First-principles data

PET-MAD-S 1.6+D3(BJ) (machine-learned potential) predicts that Mg3WO6 (space group R-3) has an atomic volume of 11 A^3/atom.